DFT results

hydrogenated amorphous carbon (a-C:H) with 36% H (modelled as C96H54), one Ar atom, at one cell's lowest site, centred 2.88 Å from the nearest atom of the undisturbed glass, closest contact Ar to H 2.89 Å by r2SCAN+rVV10 (remark: not checked against measurements; the glass is a bond-switching model) → solution energy (relative to the free gas, negative if bound) -0.33 eV, zero-point energy (ZPE) contribution to the energy of solution 0.01 eV
MoN (space group Pnma), Ti on Mo's site, rich limits set by the pure elements or spontaneous vacancies, ignoring other compounds by optB86b-vdW on r2SCAN geometries (remark: not checked against measurements; the perfect host can distort, which makes this less sure) → solution energy of Ti under Mo-rich conditions, relative to bulk Ti -2.42 eV, solution energy of Ti under N-rich conditions, relative to bulk Ti -3.49 eV
pentatitanium trisilicide (Ti₅Si₃) (space group P6₃/mcm), Ru substitutional on Si (Ru_Si), rich limits set by the pure elements or spontaneous vacancies, ignoring other compounds by RPBE on r2SCAN geometries (remark: not checked against measurements) → solution energy of Ru under Ti-rich conditions, relative to bulk Ru -0.32 eV, solution energy of Ru under Si-rich conditions, relative to bulk Ru 1.68 eV
Ru2Al3 (space group I4/mmm), interstitial O, most stable site, O next to 3 Al and 1 Ru, O taken from O2 gas by DFT-r2SCAN (remark: not checked against measurements) → dissolution energy neglecting zero-point vibrations -1.18 eV, heat of solution with zero-point correction -1.13 eV